Cu₂MoCl₆ [R3̄] was studied in LDA (remark: doubtful: it includes the strain energy of another functional's geometry), where its formation energy per atom equals -0.86 eV per atom. Within PBEsol, Ti₃RhCo₄Ir₄ [P2/m] (remark: doubtful: two programs disagree under PBEsol) is found to have a magnetic moment of 0.02 μB/atom. a (112̄0)-oriented PdNiAuIn₂ surface [P3m1] (8.8 Å film) was studied in HSE06, where its workfunction equals 4.41 eV. Within rigid-ion Morse (force field), the (110) surface of Gd2Ge2O7 [C2/m] (11.1 Å film) is found to have a surface energy γ of 0.90 J m-2. Within r²SCAN+rVV10, a substitutional tellurium impurity at the chlorine site (site 2 of 2) in nickel chloride [P6₃mc] (1 in 16) is found to have a net μ_spin per cell of 15 μ_B and a maximum local spin moment of 1.596 μ_B. Within WC, a (100)-oriented Ni₂MnGa surface [I4/mmm] (7.5 Å film) is found to have a magnetic moment of 1.06 μB/atom. a (001)-oriented epsilon-Au₃In surface (5.1 Å film) was studied in optB88-vdW (remark: doubtful: it includes the strain energy of another functional's geometry), where its surface energy γ equals 0.64 J m-2. Within mBEEF, a (100)-oriented TaRh₂Al surface [I4/mmm] (6.1 Å film) is found to have a calculated bandgap of 0.00 eV. Within PBEsol, a (100)-oriented BaPb₂F₅I surface [P4/nmm] (6.0 Å film) is found to have a calculated Eg^dir of 3.528 eV. Within vdW-DF-cx, a substitutional gold impurity at the cadmium site in KNaCdSnS₄ [I4̄] (1 in 4) is found to have a net μ_spin per cell of 1 μ_B and a maximum local spin moment of 0.286 μ_B. Within PBEsol, a (110)-oriented half-Heusler ZrIrAs surface (4.3 Å film) is found to have a workfunction of 3.77 eV. Si substituting for As (site 3 of 4) in Ga6PAs4Sb [Pmm2] (1 in 8) was studied in PBEsol, where its substitution energy E_sub equals 1.29 eV. Si substituting for Ge in VCo6Ge [P4/mmm] (1 in 4) was studied in PBEsol+DMFT, where its largest lasting magnetic moment of any d shell in the paramagnetic regime equals 0.825 μ_B and its max. instantaneous d moment equals 1.876 μ_B. Neutral interstitial copper in potassium calcium chloride [Cmcm] (30-atom cell) was studied in LDA, where its calculated widest gap in the density of states around EF equals 3.289 eV and its calculated energy gap between occupied and unoccupied states equals 0.000 eV. a (110)-oriented La₂PdGa surface [P4/mmm] (5.1 Å film) was studied in PBEsol, where its density of states N(E) averaged over approximately EF ± 0.2 eV equals 1.210 states/eV per atom. A neutral fluorine vacancy in manganese hexafluorotitanate [R3̄] (32-atom cell) was studied in PBEsol (remark: doubtful: the moment doesn't fit the electron count, so bands are partly filled on this k-mesh), where its net μ_spin per cell equals 19.99 μ_B and its maximum local spin moment equals 4.287 μ_B. A substitutional zinc impurity at the gallium site (site 1 of 4) in Ga₄Al₄NP₇ [P1] (1 in 8) was studied in HSE06, where its calculated widest gap in the density of states around EF equals 0.793 eV and its calculated energy gap between occupied and unoccupied states equals 0.000 eV. Neutral antimony on the arsenic site (site 1 of 4) in In₄Al₃As₄Sb₃ [Imm2] (28-atom cell, from the pure elements) was studied in HSE06 (remark: doubtful: it includes the strain energy of another functional's geometry), where its formation enthalpy equals 0.46 eV. InZnVF₆ [P312] was studied in PBEsol, where its formation energy per atom equals -2.36 eV per atom. Within PBEsol, Al₃In₅P₈ [C2/m] is found to have a density of states N(E) averaged over approximately EF ± 0.4 eV of 0.281 states/eV per atom. a (110)-oriented PdNi₂Al₃ surface [P4/mmm] (8.2 Å film) was studied in r2SCAN, where its workfunction equals 4.80 eV. Within MS-B86bl, a substitutional chromium impurity at the lithium site in α-lithium oxide (1 in 32) is found to have a net μ_spin per cell of 5 μ_B and a maximum local spin moment of 4.097 μ_B. Within PBEsol, D022 vanadium trialuminide is found to have a density of states N(E) averaged over approximately EF ± 0.4 eV of 0.297 states/eV per atom. Within PET-OMat-S (machine-learned potential), D03 Ta₃W is found to have an atomic volume of 17.6 Å³ per atom. TiPdGe [P6̄2m] was studied in rev-vdW-DF2, where its density of states N(E) averaged over approximately EF ± 0.4 eV equals 0.664 states/eV per atom. Within TASK, I substituting for Te in FrRb3Te2 [P-4m2] (1 in 8) is found to have a maximum local spin moment of 0.016 μ_B. Within PBEsol, TiNb₂Mo₃ [Amm2] is found to have a density of states N(E) averaged over approximately EF ± 0.2 eV of 0.967 states/eV per atom. Ba2Ag [P-3m1] was studied in HSE06, where its density of states N(E) averaged over approximately EF ± 0.4 eV equals 0.913 states/eV per atom. Within PBEsol, the (10-10) surface of Y3Pd2Sn3 [P-62m] (13.1 Å film) is found to have a workfunction of 3.58 eV. Within MS2, a neutral hydrogen vacancy in KSrRhH₆ [F4̄3m] (36-atom cell, from the pure elements) (remark: doubtful: it includes the strain energy of another functional's geometry) is found to have a formation enthalpy of 1.53 eV. Within SCAN+rVV10, a substitutional silicon impurity at the carbon site (site 1 of 2) in Ti₈C₄NO₃ [R3̄m] (25% Si) is found to have a density of states N(E) averaged over approximately EF ± 0.4 eV of 0.397 states/eV per atom. A neutral sulfur vacancy (next to 2 Ba and 4 Sr) in BaSr₃S₄ [Cmmm] (48-atom cell) was studied in HSE06, where its maximum local spin moment equals 0.000 μ_B.